{"formula": "Fm-3m Cu(111) on P63/mmc BN(0001)", "xc": "r2SCAN+rVV10", "shortest nearest-neighbour distance across the interface [Å]": 3.06, "interface dipole Δ [eV]": 1.25}
{"formula": "Ag(001) coating on WO3(−101)", "xc": "r2SCAN+rVV10", "interfacial distance [Å]": 1.78}
{"formula": "HfN on Ge(111)", "xc": "r2SCAN with HSE06 band edges", "remark": "this method failed its lab check", "barrier height ΦBn [eV]": 0.33, "barrier height ΦBp [eV]": 0.32}
{"formula": "P-4m2 Ga2AsP(100) [zincblende (110)] on I4/mmm Nd2O2Te(101)", "xc": "r2SCAN+rVV10", "work of interfacial separation [J/m²]": 0.55, "shortest nearest-neighbour distance across the interface [Å]": 2.68, "interface dipole Δ [eV]": 1.52}
{"formula": "junction between AgTaO3 and Ba0.5Sr0.5GeO3 (substrate: AgTa0.25Sb0.75O3(001))", "xc": "a dielectric-dependent hybrid + SOC", "valence band offset Ev(first layer) − Ev(second layer) [eV]": 0.269, "calculated energy gap of the first layer [eV]": 3.288, "calculated energy gap of the second layer [eV]": 1.391}
{"formula": "rhombohedral RbNdSe2(0001) on tetragonal Mg2NF(101)", "xc": "r2SCAN+rVV10 with HSE06 band edges", "remark": "4f levels left out", "valence band offset Ev(film) − Ev(substrate) [eV]": 1.93, "conduction band offset Ec(film) − Ec(substrate) [eV]": 0.77}
{"formula": "Sn(100) coating on Al-terminated Ti3AlC2(0001)", "xc": "r2SCAN+rVV10", "work of separation (WoS) [J/m²]": 1.46, "adhesion work (no more than twice the surface energy of the metal) [J/m²]": 1.19, "Young's contact angle [deg]": 0, "interfacial distance [Å]": 2.51}
{"formula": "monolayer WSSe (S side down) on graphite", "xc": "r2SCAN+rVV10", "unrelaxed work of separation W_sep [J/m²]": 0.329, "interlayer distance [Å]": 3.442, "WF of the contact [eV]": 4.307, "change in E_vac after adding the 2D layer [eV]": -0.511}
{"formula": "SrSi/Si(100), with F segregation", "xc": "r2SCAN with HSE06 band edges", "remark": "this method failed its lab check", "barrier height ΦBn [eV]": 0.56, "barrier height ΦBp [eV]": 0.56}
{"formula": "2D heterostructure GaS/WTe2", "xc": "HSE06 with r2SCAN's spin-orbit shift", "calculated energy gap of the bottom layer [eV]": 1.139, "calculated energy gap of the top layer [eV]": 3.297}
{"formula": "RhGe/GaSb(100)", "xc": "r2SCAN with HSE06 band edges", "remark": "this method failed a lab check: a barrier's change between two contacts on one III–V crystal; this method failed a lab check: a barrier's change between two nitrides or other such compounds on Si or Ge", "barrier height ΦBn [eV]": 0.37, "barrier height ΦBp [eV]": 0.17}
{"formula": "Pd(111) on LiYF4(112) (scheelite structure)", "xc": "r2SCAN+rVV10", "interfacial distance [Å]": 2.17}
{"formula": "ScAl3 on 4H-SiC(000-1)", "xc": "r2SCAN with HSE06 band edges", "remark": "this method failed its lab check", "barrier height ΦBn [eV]": 2.55, "barrier height ΦBp [eV]": 0.58}
{"formula": "AuGa2/InAlAs2(110)", "xc": "r²SCAN", "interface energy E_int [J/m²]": 0.68}
{"formula": "crystalline Ti3VN4 gate on ZrO2", "xc": "r²SCAN", "remark": "a learned potential made the glass; this method failed its lab check", "effective work function of the metal on the dielectric [eV]": 3.701}
{"formula": "Ag on amorphous ZrO2", "xc": "r²SCAN", "remark": "a learned potential made the glass; this method failed a lab check: effective work function on HfO₂", "effective work function of the metal on the dielectric [eV]": 4.045}
{"formula": "YPt3 on GaAs(110)", "xc": "r²SCAN", "interface energy E_int [J/m²]": 0.28}
{"formula": "amorphous SiO2/largely crystalline HfO2 with an oxide layer whose cations are 75% Mo and 25% La", "xc": "r2SCAN with HSE06's opening", "remark": "a learned potential made the glass", "calculated VBM-to-CBM gap of the slab [eV]": 3.143}
{"formula": "NiSi/InAlAs2(110)", "xc": "r²SCAN", "interface energy E_int [J/m²]": 1.11}
{"formula": "orthorhombic Sr2Nb2O7(010) on a tetragonal ZnSiAs2(110) substrate", "xc": "r2SCAN+rVV10", "work of interfacial separation [J/m²]": 1.01, "shortest nearest-neighbour distance across the interface [Å]": 1.73, "interface dipole Δ [eV]": -1.48}
{"formula": "I4/mcm Hf2Si(211) on P63/mmc MoTe2(0001)", "xc": "r2SCAN+rVV10 with HSE06 band edges", "remark": "this method failed a lab check: a barrier's change between two metals on one substrate", "barrier height ΦBn [eV]": 0.40, "barrier height ΦBp [eV]": 0.81}
{"formula": "Ni(111) coating on LiTaO3(10−10)", "xc": "r2SCAN+rVV10 with HSE06 band edges", "barrier height ΦBn [eV]": 1.57}
{"formula": "cubic NbIr3(110)/InSe(0001) [P63/mmc] Schottky contact", "xc": "r2SCAN+rVV10 with HSE06 band edges", "remark": "this method failed a lab check: a barrier's change between two metals on one substrate", "barrier height ΦBn [eV]": 0.12, "barrier height ΦBp [eV]": 1.00}
{"formula": "Ir2Si/Si(110), with Al segregation", "xc": "r2SCAN with HSE06 band edges", "remark": "this method failed its lab check", "barrier height ΦBn [eV]": 0.63, "barrier height ΦBp [eV]": 0.49}
{"formula": "tetragonal V5Si3(110) on a cubic Mg2Sn(110) substrate", "xc": "r2SCAN+rVV10", "shortest nearest-neighbour distance across the interface [Å]": 2.73, "interface dipole Δ [eV]": 0.01}
{"formula": "2D heterostructure WSe2/ZrSe3", "xc": "r2SCAN+rVV10 with HSE06 band edges", "remark": "this method failed a lab check: barrier for holes", "valence band offset Ev(bottom layer) − Ev(top layer) [eV]": -0.534}
{"formula": "monoclinic TiS3(001) on a tetragonal CaO2(001) substrate", "xc": "r2SCAN+rVV10", "work of interfacial separation [J/m²]": 0.39, "shortest nearest-neighbour distance across the interface [Å]": 3.19, "interface dipole Δ [eV]": 0.11}
{"formula": "Nb(110) coating on CdF2(111)", "xc": "r2SCAN+rVV10", "interfacial distance [Å]": 1.37}
{"formula": "cubic LiTl(110) on an orthorhombic Sb2S3(100) substrate", "xc": "r2SCAN+rVV10", "shortest nearest-neighbour distance across the interface [Å]": 2.36, "interface dipole Δ [eV]": -0.67}
{"formula": "tetragonal InGaAs2(100) [zincblende (110)] on tetragonal AlInAs2(112) [zincblende (110)], lattice match 4", "xc": "HSE", "remark": "not checked against measurements", "valence band offset Ev(film) − Ev(substrate) [eV]": 0.26, "conduction band offset Ec(film) − Ec(substrate) [eV]": -0.57}
{"formula": "junction between K0.5Ag0.5NbO3 and BiSc0.75Lu0.25O3 (substrate: KNbO3(001))", "xc": "a dielectric-dependent hybrid + SOC", "valence band offset Ev(first layer) − Ev(second layer) [eV]": -0.287, "calculated energy gap of the first layer [eV]": 2.712, "calculated energy gap of the second layer [eV]": 3.555}
{"formula": "cubic ZnTe(100) on tetragonal MgGeAs2(001)", "xc": "HSE", "remark": "not checked against measurements", "valence band offset Ev(film) − Ev(substrate) [eV]": 0.38, "conduction band offset Ec(film) − Ec(substrate) [eV]": 0.90}